First-principles data

| Formula | Theory | Remark | Initial work function before O2 adsorbs [eV] |
|---|---|---|---|
| O2 on the zirconium (0001) surface at an oxygen coverage of 3/8 monolayer (oxygen placed away from the pair) | the mean of r2SCAN and BEEF-vdW | may be unconverged | 4.13 |